ErTi2Ga4 (I4/mmm); r2SCAN; real part of the relative permittivity at 633 nm: 4.5; ε″(633 nm): 22